DFT results

crystal  space group  theory  result
Ga2AmSe4  Cccm  r2SCAN+rVV10  nearest neighbours (Ga–Se) 2.40 Å; nearest neighbours (Am–Se) 3.16 Å
Zr3MoRh2  P-3m1  r2SCAN  nearest neighbours (Zr–Mo) 2.77 Å; nearest neighbours (Zr–Rh) 2.82 Å
Mg2TcN3  P-1  r2SCAN  nearest neighbours (Tc–N) 1.89 Å; nearest neighbours (Mg–N) 2.09 Å
C14H10O8  C2/c  r2SCAN+rVV10  nearest neighbours (H–O) 0.99 Å; nearest neighbours (C–H) 1.09 Å; nearest neighbours (C–O) 1.23 Å; nearest neighbours (C–C) 1.36 Å
TiMoSn  I4/mmm  r2SCAN  nearest neighbours (Mo–Mo) 2.73 Å; nearest neighbours (Ti–Mo) 2.75 Å; nearest neighbours (Ti–Sn) 2.87 Å
fluorosulfonyl azide (N3SO2F)  Cc  r2SCAN+rVV10  nearest neighbours (N–N) 1.12 Å; nearest neighbours (S–O) 1.42 Å; nearest neighbours (S–F) 1.56 Å
C28H24N6NiO4S4  P-1  r2SCAN+rVV10  nearest neighbours (Ni–S) 2.14 Å
TiNb14Ir  Cmmm  r2SCAN  nearest neighbours (Nb–Ir) 2.79 Å; nearest neighbours (Nb–Nb) 2.80 Å; nearest neighbours (Ti–Nb) 2.81 Å
Sr2Au6GaSi  R-3m  r2SCAN  nearest neighbours (Au–Si) 2.42 Å; nearest neighbours (Au–Ga) 2.54 Å; nearest neighbours (Sr–Au) 3.46 Å
rhodium monoarsenide (RhAs)  P4/nmm  r2SCAN  nearest neighbours (Rh–As) 2.46 Å
Y4Co7Sn6  Im-3m  r2SCAN  nearest neighbours (Co–Sn) 2.67 Å; nearest neighbours (Y–Co) 3.05 Å
KSrPmBr6  P-31c  r2SCAN+rVV10  nearest neighbours (Pm–Br) 2.87 Å; nearest neighbours (Sr–Br) 3.03 Å; nearest neighbours (K–Br) 3.25 Å
potassium calcium bromide (KCaBr3)  Cmcm  r2SCAN+rVV10  nearest neighbours (Ca–Br) 2.85 Å; nearest neighbours (K–Br) 3.24 Å
TlNpWO6  Cm  r2SCAN+U  nearest neighbours (W–O) 1.83 Å; nearest neighbours (Np–O) 1.96 Å; nearest neighbours (Tl–O) 2.65 Å
MgCoH3  Pm-3m  r2SCAN  nearest neighbours (Co–H) 1.65 Å; nearest neighbours (Mg–H) 2.33 Å
GdRuCu  Imma  r2SCAN  nearest neighbours (Cu–Cu) 2.54 Å; nearest neighbours (Ru–Ru) 2.59 Å; nearest neighbours (Gd–Ru) 3.02 Å
NaBi(SO4)2  P21/m  r2SCAN  nearest neighbours (S–O) 1.45 Å; nearest neighbours (Bi–O) 2.35 Å; nearest neighbours (Na–O) 2.38 Å
AuInZrTe3  P21/m  r2SCAN+rVV10  nearest neighbours (Au–Te) 2.72 Å; nearest neighbours (Zr–Te) 2.85 Å; nearest neighbours (In–Te) 3.27 Å
Ti5NbC4  C2/m  r2SCAN  nearest neighbours (Ti–C) 2.10 Å; nearest neighbours (Nb–C) 2.21 Å
Mg2HfZn3  P4/mmm  r2SCAN  nearest neighbours (Mg–Zn) 2.80 Å; nearest neighbours (Hf–Zn) 2.86 Å
Fe2Rh3Ir4  C2/m  r2SCAN  nearest neighbours (Fe–Rh) 2.58 Å; nearest neighbours (Fe–Ir) 2.64 Å; nearest neighbours (Ir–Ir) 2.65 Å
Sc3As  I-4  r2SCAN  nearest neighbours (Sc–As) 2.78 Å
CsZnF4  C2/c  r2SCAN  nearest neighbours (Zn–F) 1.84 Å; nearest neighbours (Cs–F) 3.03 Å
Y3Te2S  I4/mmm  r2SCAN+rVV10  nearest neighbours (Y–S) 2.60 Å; nearest neighbours (Y–Te) 3.00 Å